Q: What does r²SCAN give for RbCuSeTe2 (C2/c)?
A: The formation energy is -0.45 eV/atom.

Task: estimate the AM05 result for Mo4NbSi (Amm2) (ε_[001] = +2%, uniaxial).
Answer: density of states within about 0.2 eV of the Fermi level 0.828 states/eV per atom

Task: estimate the r²SCAN result for Ta2WMo3 (P4/mmm).
Answer: formation energy -0.16 eV/atom

Task: estimate the LAK result for Ti2CAs (P63/mmc).
Answer: formation energy -0.90 eV/atom